Crystal; Space group; Case; Method; Remark; Electron affinity [eV]; measured
trigonal ScGaN₂; P3m1; (11-20) facet, 6.8 Å thick film; DFT-PBEsol; -; 2.23; -
hexagonal LiAgF₂; P6₃/mmc; (11-20) facet, 5.9 Å thick film; PBE+D4; -; 4.38; -
tetragonal SnF₂; P4₁2₁2; (001) facet, 6.3 Å thick film; DFT (LDA); -; 2.89; -
trigonal Y₃C₂Br; P-3m1; (11-20) facet, 7.2 Å thick film; DFT-PBE; -; 2.13; -
InSc2BN4; Cm; (010) surface, 3.4 Å film; DFT-r2SCAN; doubtful: the cells may differ in a second way, such as a distortion that only some of them made, so their differences needn't come from the stated change; 3.40; -
trigonal InGaS₂; P-3m1; nanosheet, layer count 2; DFT (LDA); -; 4.73; -
rhombohedral In₂PSb; R3m; (11-20) facet, 6.6 Å thick film; DFT-PBE; -; 4.38; -
antifluorite Li₂Se; Fm-3m; (111) facet, 13.7 Å thick film; PBEsol+D3; -; 1.04; -
KHS; P21/m; (010) surface, 9.7 Å film; DFT-PBEsol; -; 1.79; -
Mg2CdZn2Te5; Imm2; (010) surface, 4.4 Å film; DFT (LDA); -; 3.47; -
tetragonal HfTiO₄; I-4m2; (100) facet, 7.7 Å thick film; DFT (LDA); -; 4.10; -
InGaAlP3; P3m1; (11-20) surface, 4.0 Å film; DFT (LDA); -; 3.98; -
trigonal SrSnMoO₆; P312; (11-20) facet, 5.3 Å thick film; DFT-PBE; -; 5.39; -
trigonal In₂AlNSb₂; P3m1; (11-20) facet, 8.3 Å thick film; DFT-PBEsol; -; 4.53; -
CsCNS; -; (100) film, about 8 Å thick; RPBE+D3; -; 1.36; -
Cu2S; P43212; (001) surface, 10.4 Å film; DFT-r2SCAN; -; 3.34; Cu2S (phase not stated): electron affinity = 4.3 eV